Within PBEsol, Mn in place of Ti at the coincidence-lattice heterointerface of C54 TiSi2(001) and Ta-terminated WC-type TaN(0001) (1.38 nm² per solute atom, 7:19 coincidence of surface unit cells, 4.2° in-plane rotation, strain in TaN of -1.2% and -1.8%, a-axis shortest and c-axis longest) (remark: not checked against measurements; an idealized interface, with no sites tried inside the TaN) is found to have a solute binding energy at the most stable site relative to a substitutional site in bulk TiSi2, negative if bound of -0.64 eV. Within r2SCAN, W substituting for Si at the coincidence interface of C54 TiSi2(001) with bcc Ta(110) (substituting for Si 0.9 Å from the interface plane, one solute atom per 1.18 nm², matched at 6:15 surface cells, rotated by 10.7°, Ta strained by 1.6% and 0.2%, with a the shortest axis and c the longest) (remark: not checked against measurements; an idealized interface, with no sites tried inside the Ta) is found to have a ΔE_seg from a substitutional site in bulk TiSi2 (negative = attractive) of -1.20 eV. Within r2SCAN, substitutional Cl_Si at the coincidence-site interface of C54-structure TiSi2(001) with TiN(111) terminated by N (1.38 nm² per solute atom, 7:19 coincidence of surface unit cells, 4.2° in-plane rotation, strain in TiN of -3.1% and -3.6%, a-axis shortest and c-axis longest) (remark: not checked against measurements; an idealized interface, with no sites tried inside the TiN; may depend strongly on the coverage) is found to have a solute binding energy at the most stable site relative to a substitutional site in bulk TiSi2, negative if bound of -1.96 eV. Within r2SCAN, Ru on an interfacial Si site (coherent interface, C54 TiSi2(001) / O-terminated α-quartz SiO2(0001)) (substituting on the most open Si site, one solute atom per 0.59 nm², matched at 1:1 surface cells, rotated by 0.1°, SiO2 strained by -2.9% and -3.4%, with a the shortest axis and c the longest) (remark: not checked against measurements; an idealized interface, with no sites tried inside the SiO2) is found to have a ΔE_seg from a substitutional site in bulk TiSi2 (negative = attractive) of -1.22 eV. W substituting for Ti at the coincidence interface of C54 TiSi2(001) with two sheets of graphene (one solute atom per 0.59 nm², matched at 1:4 surface cells, rotated by 0.1°, graphene strained by -2.8% and -3.4%, with a the shortest axis and c the longest) was studied in r2SCAN+rVV10 (remark: not checked against measurements; an idealized interface, with no sites tried inside the graphene), where its solute binding energy at the most stable site relative to a substitutional site in bulk TiSi2, negative if bound equals 0.18 eV. Within r2SCAN, Si-site Mg at the (131) twin boundary in the C54 phase of TiSi2 (substituting on the most open Si site, one solute atom per 0.73 nm², with a the shortest axis and c the longest) (remark: not checked against measurements) is found to have a ΔE_seg from a substitutional site in bulk TiSi2 (negative = attractive) of -0.50 eV.